* ordered Hf₀.₂₅Zr₀.₇₅O₂ (space group C2/m, No. 12), constrained to the HfTi₃O₈ lattice: DFT (r2SCAN) (remark: doubtful: a control may not isolate what it is meant to, or may not be quite as described) hole mass (harmonic mean over directions) 1.665 m_e
* ordered Ti₀.₅Zr₀.₅O₂ (space group C2/m, No. 12), uniaxially strained by -1.5% along [001]: DFT (PBEsol) hole mass (harmonic mean over directions) 2.764 m_e, median energy of the optical transitions 6.651 eV, energy relative to the unstrained cell 1.666 meV/atom, uniaxial stress, positive in tension -2.490 GPa
* Ag₂ZnF₄ (space group I4/mmm, No. 139): SG4 hole mass (harmonic mean over directions) 2.115 m_e
* SiO2 (space group P21/c): DFT (PBEsol) hole mass (harmonic mean over directions) 3.270 m_e
* phosphorus trifluoride (space group P6₃, No. 173), under 3 GPa: r2SCAN+D3(BJ) (remark: doubtful) hole mass (harmonic mean over directions) 7.170 m_e
* RbTe (space group Pbam, No. 55), uniaxially strained by +2.4% along [100]: DFT (r2SCAN) hole mass (harmonic mean over directions) 0.661 m_e, energy relative to the unstrained cell 1.162 meV/atom, uniaxial stress, positive in tension 0.378 GPa
* 9R-barium germanate (space group R3̄m, No. 166): DFT (r2SCAN) hole mass (harmonic mean over directions) 1.856 m_e, shear modulus (Hill average) 75.16 GPa, Young's modulus (Hill average) 188.6 GPa, elastic constant C11 234.9 GPa, elastic constant C12 80.03 GPa
* C₆H₄Br₂S (space group P2₁/c, No. 14), under 1 GPa: SG4 hole mass (harmonic mean over directions) 2.083 m_e
* ordered Hf₀.₅Zr₀.₅S₁.₇₅Se₀.₂₅ (space group P3m1, No. 156), uniaxially strained by +2% along [0001]: mTASK hole mass (harmonic mean over directions) 0.368 m_e
* BaGeBr₆ (space group Fm3̄m, No. 225): DFT (r2SCAN) (remark: doubtful) hole mass (harmonic mean over directions) 2.111 m_e
* B₂Al₄P₃Sb₃ (space group P4̄m2, No. 115): mTASK (remark: doubtful: the gap is so narrow that the bands may be inverted) hole mass (harmonic mean over directions) 0.321 m_e
* C₂₆H₂₆S₂ (space group P1̄, No. 2): DFT (LDA) hole mass (harmonic mean over directions) 2.060 m_e
* C5H5FIN (space group P21/m), at 1.5 GPa: r2SCAN+D3(BJ) (remark: doubtful) hole mass (harmonic mean over directions) 1.654 m_e
* C4H5N3Se5 (space group P-1): vdW-DF-C09 hole mass (harmonic mean over directions) 1.268 m_e
* BaAu₂O₂ (space group I4₁/amd, No. 141): DFT (LDA) hole mass (harmonic mean over directions) 0.400 m_e
* Pb₂ScBiO₆ (space group Fm3̄m, No. 225): MS2 (remark: doubtful) hole mass (harmonic mean over directions) 1.554 m_e
* CaInAlSe4 (space group I-4), -2% biaxial strain in the (100) plane: DFT (PBEsol) (remark: doubtful) hole mass (harmonic mean over directions) 0.532 m_e
* ordered NaTaSe₁.₅S₀.₅ (space group P3m1, No. 156), +2% (0001) biaxial strain, out-of-plane dimension fixed: DFT (PBEsol) hole mass (harmonic mean over directions) 0.697 m_e, energy relative to the unstrained cell 8.631 meV/atom, mean in-plane stress, positive in tension 3.634 GPa
* BaGa₂B₂Se₇ (space group R32, No. 155): DFT (r2SCAN) (remark: doubtful) hole mass (harmonic mean over directions) 3.661 m_e
* BN (space group P-6m2), +2% uniaxial strain along [1-100]: HLE16 (remark: doubtful) hole mass (harmonic mean over directions) 1.968 m_e
* K₃Mg₂F₇ (space group I4/mmm, No. 139), under biaxial strain of -3% in the (001) plane: DFT (PBEsol) hole mass (harmonic mean over directions) 3.294 m_e, energy relative to the unstrained cell 12.22 meV/atom, mean in-plane stress, positive in tension -4.601 GPa
* C₂Cl₁₆Si₆ (space group P1̄, No. 2), under 3 GPa: rVV10 (remark: doubtful) hole mass (harmonic mean over directions) 2.619 m_e
* HfTiN₂O (space group I4mm, No. 107): DFT (LDA) hole mass (harmonic mean over directions) 0.541 m_e
* TiMo₂S₈ (space group P3̄m1, No. 164): rev-vdW-DF2 (remark: doubtful: the gap is so narrow that the bands may be inverted) hole mass (harmonic mean over directions) 0.639 m_e